1. gaseous c-C3H6, name: cyclopropane: binary-encounter-Bethe (BEB) theory on Hartree-Fock orbitals with an ωB97M-V threshold (remark: not checked against measurements) electron energy at the ionization cross section maximum 74 eV
2. gaseous GeF2Cl2, name: dichlorodifluorogermane: binary-encounter-Bethe (BEB) theory on Hartree-Fock orbitals with an ωB97M-V threshold (remark: not checked against measurements) electron energy at the ionization cross section maximum 87 eV
3. gaseous C5Me5, name: pentamethylcyclopentadienyl radical: binary-encounter-Bethe (BEB) theory on Hartree-Fock orbitals with an ωB97M-V threshold (remark: not checked against measurements) electron energy at the ionization cross section maximum 74 eV
4. gaseous CF3OO, name: trifluoromethylperoxyl radical: binary-encounter-Bethe (BEB) theory on Hartree-Fock orbitals with an ωB97M-V threshold (remark: not checked against measurements) electron energy at the ionization cross section maximum 124 eV
5. gaseous GeH4, name: germane: binary-encounter-Bethe (BEB) theory on Hartree-Fock orbitals with an ωB97M-V threshold (remark: not checked against measurements) electron energy at the ionization cross section maximum 58 eV
6. gaseous MeCp, name: methylcyclopentadienyl radical: binary-encounter-Bethe (BEB) theory on Hartree-Fock orbitals with an ωB97M-V threshold (remark: not checked against measurements; its ionization threshold is unsure) electron energy at the ionization cross section maximum 74 eV
7. gaseous HCS, name: thioformyl radical: binary-encounter-Bethe (BEB) theory on Hartree-Fock orbitals with an ωB97M-V threshold (remark: not checked against measurements) electron energy at the ionization cross section maximum 66 eV
8. gaseous GeHF2Cl, name: chlorodifluorogermane: binary-encounter-Bethe (BEB) theory on Hartree-Fock orbitals with an ωB97M-V threshold (remark: not checked against measurements) electron energy at the ionization cross section maximum 90 eV
9. gaseous AcOH, name: acetic acid: binary-encounter-Bethe (BEB) theory on Hartree-Fock orbitals with an ωB97M-V threshold (remark: not checked against measurements) electron energy at the ionization cross section maximum 92 eV
10. gaseous CH2NMe2, name: dimethylaminomethyl radical: binary-encounter-Bethe (BEB) theory on Hartree-Fock orbitals with an ωB97M-V threshold (remark: not checked against measurements) electron energy at the ionization cross section maximum 76 eV
11. gaseous C2H3Cl, name: chloroethylene: binary-encounter-Bethe (BEB) theory on Hartree-Fock orbitals with an ωB97M-V threshold (remark: not checked against measurements) electron energy at the ionization cross section maximum 73 eV
12. gaseous SnOF2, name: difluorooxotin: binary-encounter-Bethe (BEB) theory on Hartree-Fock orbitals with an ωB97M-V threshold (remark: not checked against measurements) electron energy at the ionization cross section maximum 99 eV
13. gaseous CCl, name: chloromethylidyne radical: binary-encounter-Bethe (BEB) theory on Hartree-Fock orbitals with an ωB97M-V threshold (remark: not checked against measurements) electron energy at the ionization cross section maximum 73 eV
14. gaseous acac, name: the neutral radical of the acetylacetonato ligand: binary-encounter-Bethe (BEB) theory on Hartree-Fock orbitals with an ωB97M-V threshold (remark: not checked against measurements) electron energy at the ionization cross section maximum 87 eV
15. gaseous CF3CHO, name: trifluoroacetaldehyde: binary-encounter-Bethe (BEB) theory on Hartree-Fock orbitals with an ωB97M-V threshold (remark: not checked against measurements) electron energy at the ionization cross section maximum 116 eV
16. gaseous HOCO, name: hydroxyformyl radical: binary-encounter-Bethe (BEB) theory on Hartree-Fock orbitals with an ωB97M-V threshold (remark: not checked against measurements) electron energy at the ionization cross section maximum 100 eV
17. gaseous aniline: binary-encounter-Bethe (BEB) theory on Hartree-Fock orbitals with an ωB97M-V threshold (remark: not checked against measurements) electron energy at the ionization cross section maximum 74 eV
18. gaseous GaF, name: gallium monofluoride: binary-encounter-Bethe (BEB) theory on Hartree-Fock orbitals with an ωB97M-V threshold (remark: not checked against measurements) electron energy at the ionization cross section maximum 94 eV
19. gaseous CF3OCHF2, name: difluoromethyl trifluoromethyl ether: binary-encounter-Bethe (BEB) theory on Hartree-Fock orbitals with an ωB97M-V threshold (remark: not checked against measurements) electron energy at the ionization cross section maximum 125 eV
20. gaseous Hhfac, name: hexafluoroacetylacetone (enol): binary-encounter-Bethe (BEB) theory on Hartree-Fock orbitals with an ωB97M-V threshold (remark: not checked against measurements) electron energy at the ionization cross section maximum 114 eV
21. gaseous NEt3, name: triethylamine: binary-encounter-Bethe (BEB) theory on Hartree-Fock orbitals with an ωB97M-V threshold (remark: not checked against measurements) electron energy at the ionization cross section maximum 76 eV
22. gaseous CH2Cl, name: chloromethyl radical: binary-encounter-Bethe (BEB) theory on Hartree-Fock orbitals with an ωB97M-V threshold (remark: not checked against measurements) electron energy at the ionization cross section maximum 72 eV
23. gaseous SnOCl2, name: dichlorooxotin: binary-encounter-Bethe (BEB) theory on Hartree-Fock orbitals with an ωB97M-V threshold (remark: not checked against measurements) electron energy at the ionization cross section maximum 74 eV
24. gaseous CHF2CHF2, name: 1,1,2,2-tetrafluoroethane: binary-encounter-Bethe (BEB) theory on Hartree-Fock orbitals with an ωB97M-V threshold (remark: not checked against measurements; its ionization threshold is unsure) electron energy at the ionization cross section maximum 118 eV
25. gaseous H2O, name: water: binary-encounter-Bethe (BEB) theory on Hartree-Fock orbitals with an ωB97M-V threshold (remark: not checked against measurements) electron energy at the ionization cross section maximum 95 eV
26. gaseous GeFCl, name: chlorofluorogermylene: binary-encounter-Bethe (BEB) theory on Hartree-Fock orbitals with an ωB97M-V threshold (remark: not checked against measurements) electron energy at the ionization cross section maximum 76 eV
27. gaseous Ge2H4, name: digermene: binary-encounter-Bethe (BEB) theory on Hartree-Fock orbitals with an ωB97M-V threshold (remark: not checked against measurements) electron energy at the ionization cross section maximum 52 eV
28. gaseous c-Si6H12, name: cyclohexasilane: binary-encounter-Bethe (BEB) theory on Hartree-Fock orbitals with an ωB97M-V threshold (remark: not checked against measurements) electron energy at the ionization cross section maximum 58 eV
29. gaseous NCO, name: the neutral radical of the isocyanato ligand: binary-encounter-Bethe (BEB) theory on Hartree-Fock orbitals with an ωB97M-V threshold (remark: not checked against measurements) electron energy at the ionization cross section maximum 98 eV
30. gaseous CH3CF2, name: 1,1-difluoroethyl radical: binary-encounter-Bethe (BEB) theory on Hartree-Fock orbitals with an ωB97M-V threshold (remark: not checked against measurements) electron energy at the ionization cross section maximum 101 eV
31. gaseous SnF2Cl2, name: dichlorodifluorotin: binary-encounter-Bethe (BEB) theory on Hartree-Fock orbitals with an ωB97M-V threshold (remark: not checked against measurements) electron energy at the ionization cross section maximum 86 eV
32. gaseous SnS, name: tin monosulfide: binary-encounter-Bethe (BEB) theory on Hartree-Fock orbitals with an ωB97M-V threshold (remark: not checked against measurements) electron energy at the ionization cross section maximum 49 eV